Calculated properties

Sr4Sb2O [I4mm] by HSE → energy of formation -1.70 eV per atom